First-principles data

Sr2Ag4SbAs3 in #115, neutral antimony self-interstitial (Sb_{i}), 30-atom cell by OFR2 => DOS near EF (about ±0.4 eV) 0.239 states/eV per atom